Simulation summary

At the DFT-r2SCAN level, Sr3Au4Al4 (I-43m) shows a bulk modulus of 69 GPa.
According to r2SCAN+rVV10, Al7As4PS3 (Pmc21) has a bulk modulus of 59 GPa.
At the DFT-PBEsol level, CaY3CuAu3Si4 (P63/mmc) shows a bulk modulus of 96 GPa.
At the DFT-r2SCAN level, Ti3Mo3Re (Pnma) shows a bulk modulus of 201 GPa.